Computed values

crystal & space group & functional & result \\
\hline
double perovskite barium manganese tungstate & Fm-3m & r2SCAN+U & volume per atom 13.9 Å3/atom \\
In2AlAsSe3 & Cm & r2SCAN+rVV10 & calculated E_gap 0.70 eV \\
Ba2Sb2O7 & Imma & r2SCAN+rVV10 & mass density 6.48 g cm⁻³; decomposition energy ΔEd (compound minus competing phases) 2 meV atom⁻¹; cohesive energy (E_coh) 5.04 eV/atom \\
Ag2Au3 & P4/m & the RPA on the bulk modulus (on r2SCAN's orbitals) & B0 (RPA) 135 GPa \\